crystal, system, functional, remark, thermochemical threshold energy at 0 K [eV]
gas-phase dissociative ionization e⁻ + BMe(OH2) → BMe + H2O⁺ + 2 e⁻, -, CCSD(T)//ωB97X-D3(BJ), not checked against measurements, 12.70
the gas-phase dissociative electron attachment e⁻ + HfCpMe → HfMe⁻ + Cp, -, B2GP-PLYP-D3(BJ)//ωB97X-D3(BJ), not checked against measurements, 4.44
gas-phase dissociative electron attachment e⁻ + RhCp(PF3) → RhCp⁻ + PF3, -, ωB97M-V//ωB97X-D3(BJ), not checked against measurements; a ground state's spin is unsure, 1.25
gas-phase dissociative ionization e⁻ + Mo(MeCp)(CO) → Mo(CO)⁺ + MeCp + 2 e⁻, -, PBE0-D3(BJ)//ωB97X-D3(BJ), not checked against measurements; a ground state's spin is unsure, 10.40
the gas-phase dissociative ionization e⁻ + AlBr3(NCMe) → AlBr3⁺ + MeCN + 2 e⁻, NCMe: acetonitrile, PBE0-D3(BJ)//ωB97X-D3(BJ), not checked against measurements, 11.48
Cl⁻ production by DEA to gas-phase Si3Cl8 with SiCl3SiClSiCl3 as the neutral fragment, parent molecule: octachlorotrisilane, B2GP-PLYP-D3(BJ)//ωB97X-D3(BJ), not checked against measurements, 0.91
the gas-phase dissociative ionization e⁻ + SiF3(OAc) → SiF3 + OAc⁺ (rearranged) + 2 e⁻, -, B2GP-PLYP-D3(BJ)//ωB97X-D3(BJ), not checked against measurements, 12.95
gas-phase dissociative ionization e⁻ + n-C3F7I → n-C3F7 + I⁺ + 2 e⁻, parent molecule: heptafluoro-1-iodopropane, r²SCAN-D4//ωB97X-D3(BJ), -, 12.46